Simulation summary

We ran GGA-PBEsol on Nb4Ru5Pt (C2/m) and found that its formation energy is -0.29 eV per atom. We ran r²SCAN+D3(BJ) on TiSnPtS6 (R3) and found that its formation energy is -0.82 eV per atom.